Computed values

the gas-phase dissociative electron attachment e⁻ + Ta(NEtMe)3 → Ta(NEtMe)2⁻ + NEtMe
functional: r2SCAN-D4//ωB97X-D3(BJ)
remark: not checked against measurements; a ground state's spin is unsure
thermodynamic threshold (T = 0 K): 3.41 eV

Al(C₂H₅)Cl* dissociation into AlCl* and C₂H₅* on the Al/Ir-terminated IrAl(110) surface
functional: RPBE//rev-vdW-DF2
remark: this method puts whole depositions too far uphill
energy change of the surface reaction, each species adsorbed on its own: -0.18 eV

rupture of the Si–N linkage of Si(NH₂)₂(OH)–NHSiH₃ (a molecular model of silicon nitride) by HF and H₃O⁺ acting together in water, extra explicit H2O: 3, etchant: 1 mol/L, preassociated, mechanism: associative, path: alternative to lowest found
functional: DLPNO-CCSD(T)/CBS//B3LYP-D4 plus ωB97M-V/SMD solvation
remark: this method missed its lab check; ωB97M-V's Si-N barriers are far below those from measured etch rates
Gibbs free energy barrier at 25 °C (largest rise from the reactants or any preceding minimum): 45.4 kJ/mol

the reaction Ir(acac)(CO)2* → Ir(acac)(CO)* + CO* on Ir(111) precovered with 5.0 O per nm², 1.61 nm² cell, acac: acetylacetonate
functional: optB88-vdW//rev-vdW-DF2
remark: the same calculation in rev-vdW-DF2 missed its lab check on clean surfaces' barriers
activation energy from the adsorbed reactant: 0.51 eV
apparent activation energy relative to the gas-phase reactant: -2.02 eV
coverage-induced shift of the transition-state energy from its clean-surface value, both relative to the gas phase: 0.54 eV

gas-phase dissociative electron attachment e⁻ + Ir(iPr-amd)(CO) → Ir(CO) + iPr-amd⁻, iPr-amd: N,N'-diisopropylacetamidinato
functional: ωB97M-V//ωB97X-D3(BJ)
remark: not checked against measurements
thermodynamic threshold (T = 0 K): 1.71 eV

nitrided SiO₂ on the (0001) and (000-1) faces of 4H-SiC, C atom (bonded to 4 Si at 1.87 to 1.91 Å; 4.9 Å from the defect's centre; 3.8 Å into the 4H-SiC from the interface at the Si face (0001) of 4H-SiC) at interstitial H (charge -1; 7.1 Å into the 4H-SiC from the interface at the C face (000-1) of 4H-SiC) in a stack
functional: PBEsol ΔSCF on HSE06 geometries
remark: atoms' shifts narrowly missed their lab check; one small model of the interface
shift in the carbon 1s core-electron binding energy from its mean inside the pristine 4H-SiC: -0.28 eV
initial-state contribution to the C 1s core-level shift relative to the mean line position inside defect-free 4H-SiC: -0.29 eV
C 1s binding energy shift due to final-state effects, relative to the average inside the 4H-SiC with the defect absent: 0.01 eV

4H-SiC (space group P6₃mc), Cl_C-v_Si associate, 4H polytype, charge +1, spin 1, on the hexagonal site of Si and the quasi-cubic site of C, about Cs symmetry, nucleus: Si with 4 C at 1.82 to 1.91 Å, 4.52 Å from the atom with the most spin
functional: HSE06
remark: the isotropic part lacks core polarization
²⁹Si A-tensor principal component of least magnitude: 8.65 MHz
²⁹Si principal hyperfine coupling constant (intermediate in magnitude): 10.7 MHz
silicon-29 hyperfine interaction along the principal axis of strongest coupling: 11.4 MHz

a-InGaZnO₄ (cooling rate 270 K/ps), O atom (bonded to 1 Ga and 2 Zn; 2.79 Å from the defect) at an O vacancy holding one H (charge +1; as H on metal; the missing O was bonded to 1 In, 1 Ga and 2 Zn; nearest metals Ga at 1.9 Å, In at 2.2 Å, Zn at 2.3 Å, Zn at 2.5 Å and Zn at 3.6 Å)
functional: r2SCAN
remark: such values missed their lab check; a learned potential made the glass; includes a lasting rearrangement of the glass; the sign means little, as η is near 1
¹⁷O quadrupole coupling constant (C_Q): 5.03 MHz
electric-field-gradient (EFG) asymmetry η: 1

zinc blende AlN co-doped with 8.33% Mg and 8.33% Si on the cation sites, no applied stress, one SQS realization with cell contents Al₄₀Mg₄Si₄N₄₈
functional: HSE06 on r2SCAN+rVV10 geometries
remark: this method missed its lab check
computed bandgap energy (counting any defect levels): 3.63 eV

reaction Mo((CH3)3CNH)((CH3)3CN)(NH)* + H* → Mo((CH3)3CN)(NH)* + (CH3)3CNH2* on Mo/N-terminated β-Mo2N(001)
functional: r2SCAN+rVV10//rev-vdW-DF2
remark: this method puts whole depositions too far uphill; the program warned about an electronic state
energy change of the surface reaction, each species adsorbed on its own: 0.19 eV

reaction Al(Me-amd)(CH3)2* → Al(Me-amd)(CH3)* + CH3* on Ru(0001), Me-amd: N,N'-dimethylacetamidinate
functional: RPBE//rev-vdW-DF2
remark: a bond is so stretched that an adsorbate may be little more than its pieces
activation energy from the adsorbed reactant: 0.09 eV

BHF₂* dissociation to BHF* + F* at the (110) surface of molybdenum
functional: harmonic transition-state theory on rev-vdW-DF2
remark: this method missed its lab check on barriers
log₁₀ of the forward rate constant kf (s⁻¹) at 200 °C: 9.9
log₁₀ of the forward rate constant kf (s⁻¹) at 300 °C: 10.5
log₁₀ of the forward rate constant kf (s⁻¹) at 400 °C: 10.9
lg(k_rev/s⁻¹) at 300 °C, site-normalised, unit coverages: 7.1
log10 γ at 300 °C, γ = reaction probability per gas-surface collision: 0.0